Computed values

monoclinic C7Br5N (Pc) was studied in rVV10, where its CBM effective mass equals 1.30 m₀.
Within HSE06, tetragonal Ag4Mg2Sr (I4/mmm) (+1% uniaxial deformation along [110]) (remark: doubtful) is found to have a density of states N(E) averaged over approximately E_F ± 0.2 eV of 0.218 states/eV per atom.
TiMnIrGe (F-43m) was studied in MACE-MPA-0+D3(BJ) (machine-learned potential), where its compression modulus equals 212 GPa.
Within r²SCAN, KAlSeTe (I212121) is found to have a lattice parameter a of 7.301 angstrom, a lattice parameter b of 7.629 angstrom, a cell length c of 9.391 angstrom, a ρ_calc of 3.462 g/cm^3 and a mean NN distance of 2.688 angstrom.
Within PBEsol+DMFT, hcp Ni (P63/mmc) (+3% uniaxial strain along [0001]) is found to have a highest long-lived on-site d-electron moment in the paramagnetic (PM) phase of 0.337 μ_B, a largest instantaneous d-shell moment m_inst of 1.042 μ_B and a quasiparticle mass enhancement of 2.334.
Within PBEsol, cubic AlNiTi6 (Pm-3) is found to have an isotropic Poisson ratio (VRH) of 0.365, a polycrystalline longitudinal elastic wave velocity v_l of 5.948 km s⁻¹, a v_t (polycrystal) of 2.741 km s⁻¹ and a θ_D from the mean sound velocity of 370.7 K.
Within HISS, rhombohedral Mn6Te5S (R3) (-0.8% uniaxial deformation along [11-20]) is found to have a calculated bandgap of 1.92 eV.
trigonal Cu2AsCl (P3m1) (external pressure of 4.5 GPa) was studied in r²SCAN+D3(BJ), where its density of states N(E) averaged over approximately E_F ± 0.2 eV equals 0.347 states/eV per atom and its average v_F equals 5.315 10⁵ m/s.
Within rMS-RPBEl, tetragonal AlAu3 (I4/mcm) is found to have a density of states N(E) averaged over approximately E_F ± 0.4 eV of 0.253 states/eV per atom.
monoclinic ScYN2 (C2) (+1% biaxial strain parallel to (010)) was studied in MACE-MPA-0+D3(BJ) (machine-learned potential), where its strain energy per atom equals 3.578 meV per atom and its half-trace of the in-plane stress tensor (compression negative) equals 4.343 GPa.
orthorhombic CuCo2NbTi (Ama2) was studied in r²SCAN, where its calculated bandgap equals 0.00 eV.
Within vdW-DF2, cubic MnRb2I6 (Fm-3m) (remark: doubtful: it includes the strain energy of another functional's geometry) is found to have a formation energy per atom of -1.34 eV atom⁻¹.
Cd5HgS3TeSe2 (Cm) (-1.6% biaxial strain in the (001) plane) was studied in Stillinger-Weber (force field), where its strain energy per atom equals 4.566 meV per atom and its half-trace of the in-plane stress tensor (compression negative) equals -1.722 GPa.
Within MACE-MPA-0 (machine-learned potential), IrCu2Al3 (P-3m1) is found to have a formation energy per atom of -0.47 eV atom⁻¹.
Within PET-OMAD-S (machine-learned potential), trigonal Al2MoTi3 (P-3m1) (-1.5% uniaxial deformation along [0001]) is found to have a strain energy per atom of 2.427 meV per atom and a σ (uniaxial, tension positive) of -3.310 GPa.
orthorhombic BeHg3CdSe5 (Imm2) was studied in PET-MAD-S 1.6 (machine-learned potential), where its lowest zone-center optical phonon frequency (negative if imaginary) equals 11.10 cm⁻¹.
YCo2B2 (I4/mmm) (on the lattice of YCo2P2) was studied in r²SCAN-L, where its calculated bandgap equals 0.00 eV.
As3Cl14Br (I4/m) was studied in r²SCAN+rVV10, where its CBM effective mass equals 0.46 m₀.
trigonal Sn3TiS2Se4Te2 (P3m1) was studied in r²SCAN+D3(BJ), where its calculated bandgap equals 0.00 eV.
rhombohedral Pd9La2Sr (R-3m) (external pressure of 8 GPa) was studied in r²SCAN, where its volume per atom equals 18.2 Å3/atom.
Within r²SCAN, orthorhombic TiVSi4 (F222) (+1.5% biaxial strain parallel to (001)) is found to have a volume per atom of 13.6 Å3/atom.
Within r²SCAN, CaCu (P63/mmc) (on the lattice of SrCu) is found to have a density of states N(E) averaged over approximately E_F ± 0.2 eV of 0.597 states/eV per atom, a Voigt–Reuss–Hill shear modulus of 8.31 GPa, a VRH Young's modulus of 19.56 GPa, an elastic stiffness constant C11 of 47.19 GPa, an elastic stiffness constant C12 of 16.46 GPa and an elastic stiffness constant C13 of -2.21 GPa.
AgBr3 (R-3m) was studied in LAK, where its calculated direct band gap equals 0.808 eV.
Within ωB97X, CsAg2P (I41/amd) is found to have a calculated bandgap of 5.33 eV.
Within HSE06, tetragonal Nb4Ti (I4/m) is found to have a calculated bandgap of 0.00 eV.
trigonal Ge2As2Te5 (P-3m1) (+1% uniaxial deformation along [0001]) was studied in r²SCAN+rVV10, where its volume per atom equals 27.7 Å3/atom.
Within r²SCAN, rhombohedral NiCo3Pt (R3m) is found to have a density of states N(E) averaged over approximately E_F ± 0.2 eV of 0.949 states/eV per atom, a degree of spin polarisation around E_F of -71.21 % and a largest atomic spin magnetic moment of 1.958 μ_B.
tetragonal GaZnCu2Te4 (I-4) was studied in r²SCAN+SOC (remark: doubtful: it includes the strain energy of another functional's geometry), where its formation energy per atom equals -0.32 eV atom⁻¹.
Within r²SCAN, rhombohedral In5N4Sb (R3m) is found to have a density of states N(E) averaged over approximately E_F ± 0.2 eV of 0.118 states/eV per atom.
Within PET-OMat-S (machine-learned potential), tetragonal Al4Fe5Si (P4/mmm) is found to have a Voigt–Reuss–Hill shear modulus of 94.41 GPa, a VRH Young's modulus of 240.3 GPa, an elastic stiffness constant C11 of 252.9 GPa, an elastic stiffness constant C12 of 144.7 GPa, an elastic stiffness constant C13 of 134.7 GPa and an elastic stiffness constant C33 of 251.6 GPa.
cubic AlPtCoTi (F-43m) (+2.4% uniaxial deformation along [001]) was studied in WC, where its magnetization M equals 0.33 μB/atom.
Within HSE06, ramsdellite TiO2 (Pnma) (+1.5% uniaxial strain along [010]) is found to have a calculated bandgap of 4.08 eV. Measurements on unstrained TiO2 (phase not stated) find a band gap of 3.22 eV.